Computed values

Compound, Space group, Theory, Result
Ba4Nb2O9, P-62m, DFT-PBEsol, theoretical energy gap 3.53 eV
K3FeO3, C2/m, DFT-r2SCAN, modulus of rigidity 19 GPa; elastic modulus 49 GPa